Si-I, defect pair of a fluorine interstitial defect and a zinc substitutional, charge +1, spin 1, about Cs symmetry, nucleus: Si with 3 Si at 2.32 to 2.34 Å and 1 Zn at 2.42 Å, 4.2 Å from the atom with the most spin, mean of 2 alike | HSE06 (remark: the ground state is unsure; not fully relaxed; sensitive to the k-mesh; the isotropic part lacks core polarization) | eigenvalue of A(²⁹Si) closest to zero -4.60 MHz | middle principal silicon-29 HFC value by magnitude -5.70 MHz | largest-magnitude principal value of the ²⁹Si hyperfine tensor -54.1 MHz